We ran PBEsol ΔSCF on r2SCAN+rVV10 geometries on a surface Co atom (bonded to 6 Si, and to C and Al of the adsorbate; level with the adsorbate-free surface's top heavy atom) beside intact adsorbed AlEt3 on Si-terminated bare CoSi2(111) surface (outermost trilayer Si-Co-Si) (coverage 0.91 per nm²) (remark: its lab check passed, but had no case like this; its calibration, in a metal, may not carry over; at best metastable, as a reacted form is lower) and found that its cobalt 2p3/2 electron binding energy below the Fermi level after calibration against a single experimental peak is 778.50 eV.
We ran r2SCAN+rVV10 with HSE06 band edges on substitutional indium on the molybdenum site in 2H-molybdenum diselenide [P63/mmc] (remark: this method missed its lab check) and found that its trap level Et − Ev (0/−1) is 0.52 eV and its trap depth Ec − Et (0/−1) is 0.87 eV.
We ran DFT-PBEsol on polar orthorhombic (Pca21) ZrO2 with Sb on 18.8% of the cation sites and compensating vacancies on 4.69% of the O sites (stress-free, one quasi-random Zr26Sb6O61 cell, single domain, axis 1 the long one and 3 along the polarization as counted from fluorite) (remark: not checked against measurements; uncertain, as one strain is very soft) and found that its piezoelectric coefficient d33 is -1.2 pm/V, its piezoelectric coefficient d31 is -4.3 pm/V, its piezoelectric coefficient d32 is -3.0 pm/V, its piezoelectric coefficient d15 is -7.4 pm/V and its piezoelectric coefficient d24 is 7.0 pm/V.
When the reaction O-H* + HfCl4 → O-HfCl3* + HCl at a full inhibitor layer of acetylacetone (enol) (bound by Hacac + OH* → C5H7O2* + H2O; 2.0 per nm²), less one molecule per cell, on a-TiO2 with a surface OH coverage of 4.1 per nm² (1.46 nm² cell) is calculated with ωB97M-V//r2SCAN+rVV10 (remark: not checked against measurements; one patch of a glass that a learned potential made), the transition-state level, with the zero of energy at the separated reactants is -0.94 eV, the activation energy Ea referenced to the adsorbed state is 0.96 eV, the ΔETS, inhibited minus uninhibited surface, each at its best site is 0.50 eV, the reaction energy before product desorption, relative to the separated reactants is -1.58 eV and the overall reaction energy, separated reactants to separated products is -1.14 eV.
We ran r2SCAN with HSE06 band edges on substitutional iron on the tantalum site in orthorhombic tantalum(V) nitride (on the 4c site with 6 N neighbours at a mean 2.08 Å, with chemical potentials relative to the elements of 0 eV for Fe and -1.68 eV for Ta) (remark: not checked against measurements) and found that its formation energy (charge +4, Fermi level at VBM) is 0.00 eV, its formation energy (charge +3, Fermi level at VBM) is 1.82 eV, its formation energy (charge +2, Fermi level at VBM) is 2.39 eV, its formation energy (charge 0, Fermi level at VBM) is 4.61 eV, its formation energy (charge -1, Fermi level at VBM) is 5.25 eV and its formation energy (charge -2, Fermi level at VBM) is 6.19 eV.
When a vacancy–fluorine defect pair (V(N)–F(O)) in sinoite (disilicon dinitride oxide) (charge +1, spin 1/2, about C1 symmetry, nucleus: O with 2 Si at 1.61 to 1.63 Å, 1.61 Å from the atom with the most spin) is calculated with DD-PBE0 on HSE06 geometries (remark: this charge is never the stable one), the ¹⁷O isotropic hyperfine coupling constant is -22.2 MHz, the ¹⁷O axial hyperfine parameter b with A∥ = a + 2b is -6.31 MHz, the ¹⁷O nuclear quadrupole coupling e²Qq/h is -5.30 MHz and the spin density integrated over the atom's Voronoi cell is 0.037 electrons.
We ran DFT-r2SCAN on Hf0.5Zr0.5O2:Pb (Pca2₁, 3.12% cation-site substitution, 1.56% of O sites vacant for charge balance) (stress-free, one quasi-random Zr16Hf15PbO63 cell) (remark: not checked against measurements) and found that its VRH bulk modulus is 199 GPa and its modulus of rigidity (Hill average) is 105 GPa.
When intact adsorbed SiF4 on bare W(110) surface (coverage 0.88 per nm²) is calculated with r2SCAN on r2SCAN+rVV10 geometries (remark: partly dissociated, with a bond stretched by over 18%; at best metastable, as a reacted form is lower), the Φ_(surface+adsorbate) is 5.36 eV.
When the second transition state in the aqueous cleavage of the Ge-N bond of Ge(OH)3-NH2 (a cluster model of the oxidised surface of a nitride of Ge) by HF (3 further explicit waters, etchant at 1 mol/L, associative path; at this point: Ge-N breaks) is calculated with B3LYP-D4/C-PCM (remark: a structure keeps a stray imaginary mode), the Ge–N(leaving group) distance is 2.940 Å and the magnitude of the imaginary wavenumber is 149 1/cm.
When the band of the antisymmetric Si-C stretch of CH3 bonded to Si (mixed with the rock of CH3 bonded to Si; 2 modes per cell) at the reacting site after the step O-H* + SiMe3Cl → O-SiMe3* + HCl on OH-terminated α-Al2O3(0001) with 15.3 bridging OH nm⁻² (1.4 nm² cell) is calculated with DFT-PBEsol (remark: the product may have lower forms), the average interatomic distance in the bonds that stretch is 1.884 Å.
When the gas-phase dissociation Rh(hfac)(C2H4)2 → Rh(C2H4)2 + hfac (hfac: hexafluoroacetylacetonato) is calculated with B2GP-PLYP-D3(BJ)//ωB97X-D3(BJ) (remark: not checked against measurements), the bond dissociation energy D_0 is 4.39 eV.
When the reaction CH2NH* → CH2N* + H* on Si-terminated ZrSi2(021) (axes c < a < b) is calculated with rev-vdW-DF2 (remark: this method missed its lab check), the activation barrier relative to the adsorbed reactant is 1.10 eV and the saddle-point energy with respect to the gaseous reactant is -0.85 eV.